First-principles data

HSE06 gives the ordered PbSe₀.₄Te₀.₆ (100) surface in I4/mmm (6.7 Å film) (remark: doubtful: it includes the strain energy of another functional's geometry) a surface energy of 0.46 J/m².
r2SCAN gives CoNb₂TiHf₃Sb₂ in Amm2 a mean distance from Nb to its 13 nearest neighbours of 3.127 Å.
PBEsol gives Zn₇S₅Te₂ in Cm a theoretical widest gap near the Fermi level of 0.879 eV and a theoretical gap between filled and empty levels of 0.879 eV.
r2SCAN gives the Al₂ScSi (100) surface in I-4m2 (7.7 Å film) a theoretical band gap of 0.00 eV.
r2SCAN gives the FeRuSrO₆ (11-20) surface in P312 (10.1 Å film) an ionization potential of 5.98 eV.
MEAM (force field) predicts that Fe₃Co₂Mn in P-3m1 has a shear modulus (Hill average) of 73.32 GPa, a Young's modulus (Hill average) of 195.4 GPa, a highest zone-centre vibration of the computed cell of 292.1 cm⁻¹, an energy of mixing from CoFe and MnFe in the Pm-3m structure of -23.02 meV/atom, a Poisson's ratio (Hill average) of 0.332 and a longitudinal speed of sound in a polycrystal of 6.025 km/s.
HSE06 gives a neutral Sc vacancy defect in Cr₂VScO₆ in R3 (40-atom cell) a theoretical widest gap near the Fermi level of 2.377 eV, a theoretical gap between filled and empty levels of 2.377 eV, a net spin moment of the cell of 19 μB and a largest spin moment on one atom of 2.614 μB.
SevenNet-l3i5 (machine-learned potential) predicts that a neutral Sc vacancy (site 2 of 3) in Sc5AlN6 in Cmmm (24-atom cell, from the pure elements) has a formation energy of 8.21 eV.